Simulation summary

We ran HSE06 on r²SCAN geometries on an In atom (bonded to 6 O at 2.13 to 2.33 Å) in a-InGaZnO (In:Ga:Zn = 2:1:1) (sample 5, generated by quenching, no defect introduced) (remark: such values missed their lab check, which had only other elements; a learned potential made the glass) and found that its quadrupole coupling C_Q of ¹¹⁵In is -143 MHz.

When the reaction CH3CH2OH* → CH3CHOH* + H* on Ni(111) is calculated with r²SCAN+rVV10//rev-vdW-DF2 (remark: the same calculation in rev-vdW-DF2 missed its lab check), the activation barrier from the adsorbed reactant is 0.95 eV and the energy of the transition state relative to the gas-phase reactant is 0.12 eV.